r2SCAN predicts that Ti<sub>3</sub>Pd<sub>4</sub>Sb<sub>4</sub> (Pm) has an average Bader volume of Ti of 11.7 Å3, an average Bader volume of Pd of 19.5 Å3 and an average Bader volume of Sb of 25.2 Å3.
r2SCAN predicts that Ca<sub>3</sub>Pd<sub>9</sub>B<sub>2</sub>Bi (P-3m1) has an average Bader volume of Ca of 13.8 Å3, an average Bader volume of Pd of 21.0 Å3, an average Bader volume of B of 6.3 Å3 and an average Bader volume of Bi of 30.3 Å3.
r2SCAN predicts that Ca<sub>2</sub>Ge<sub>7</sub>O<sub>16</sub> (P-4b2) has an average Bader volume of Ca of 12.0 Å3, an average Bader volume of Ge of 7.0 Å3 and an average Bader volume of O of 14.1 Å3.
r2SCAN gives MnCu4Al (Cmmm) an average Bader volume of Mn of 11.3 Å3, an average Bader volume of Cu of 13.8 Å3 and an average Bader volume of Al of 7.6 Å3.
r2SCAN predicts that Ta<sub>4</sub>ZnGa (P4/mcc) has an average Bader volume of Ta of 17.1 Å3, an average Bader volume of Zn of 15.0 Å3 and an average Bader volume of Ga of 16.3 Å3.
r2SCAN gives Ag<sub>2</sub>Ga<sub>3</sub>Al<sub>3</sub> (C2/m) an average Bader volume of Ag of 20.7 Å3, an average Bader volume of Ga of 18.4 Å3 and an average Bader volume of Al of 14.1 Å3.
r2SCAN+rVV10 gives Sb<sub>8</sub>S<sub>3</sub> (R-3m) an average Bader volume of Sb of 28.5 Å3 and an average Bader volume of S of 26.0 Å3.
r2SCAN gives Ni<sub>3</sub>GeAs (Pmmn) an average Bader volume of Ni of 10.9 Å3, an average Bader volume of Ge of 13.8 Å3 and an average Bader volume of As of 16.4 Å3.
r2SCAN gives Ti<sub>6</sub>Ru<sub>5</sub>Ir (Immm) an average Bader volume of Ti of 9.0 Å3, an average Bader volume of Ru of 19.4 Å3 and an average Bader volume of Ir of 22.0 Å3.
r2SCAN gives MoNiIr (Imm2) an average Bader volume of Mo of 12.6 Å3, an average Bader volume of Ni of 10.9 Å3 and an average Bader volume of Ir of 16.7 Å3.
r2SCAN gives Mg<sub>6</sub>Ir<sub>5</sub>In (Cmmm) an average Bader volume of Mg of 5.0 Å3, an average Bader volume of Ir of 26.8 Å3 and an average Bader volume of In of 21.8 Å3.
r2SCAN gives Ni14PtZn (Amm2) an average Bader volume of Ni of 10.7 Å3, an average Bader volume of Pt of 16.3 Å3 and an average Bader volume of Zn of 10.0 Å3.